Q: What does rev-vdW-DF2//r2SCAN+rVV10 give for the reaction GeH4(g) → GeH3* + H* (dissociative adsorption) at neighbouring atoms of two dimers in one row (bare Si and bare Si) on otherwise H-covered Si(001)-2×1 (2.36 nm² cell) (remark: not checked against measurements)?
A: The adsorption energy before reaction (negative if bound) is -0.37 eV and the reaction energy (from the separated reactants to the product) is -2.59 eV.

Task: estimate the RPBE//r2SCAN+rVV10 result for the reaction OH* + CF3COOH → O2CCF3* + H2O (surface group's replacement) on α-cristobalite SiO2(101) surface with a single-silanol density of 4.9 nm⁻² (surface cell area 1.63 nm²) (remark: not checked against measurements).
Answer: adsorption energy before reaction (negative if bound) -0.19 eV, reaction energy (from the separated reactants to the separated products) 0.28 eV, reaction energy (from the separated reactants to the separated products, at the best site found) 0.24 eV, reaction energy (from the separated reactants to the adsorbed products, before desorption) 0.24 eV and desorption energy of the gaseous product 0.04 eV